First-principles data

| compound | space group | system | theory | remark | result |
|---|---|---|---|---|---|
| ordered Hf0.5Zr0.5O2 | Pc, No. 7 | magnesium on the hafnium site adjacent to an oxygen vacancy (MgHf–VO), an ordered alloy, in its lowest form at each charge | r2SCAN meta-GGA | its two charges lie on unlike sites or axes; not checked against measurements | transition level above valence band (-1/-2) 3.72 eV; pressure coefficient of the transition level's height above the valence band (-1/-2) -10 meV/GPa; pressure coefficient of the transition level's depth below the conduction band (-1/-2) 23 meV/GPa |
| ordered Mg0.5Zn0.5Se | P-4m2, No. 115 | palladium on the zinc site (PdZn), an ordered alloy | DD-RSH-CAM | less sure for a partly filled d or f shell | transition level above valence band (+1/0) 0.62 eV; transition level below conduction band (+1/0) 3.13 eV; transition level above valence band (0/-1) 1.91 eV; transition level below conduction band (0/-1) 1.84 eV |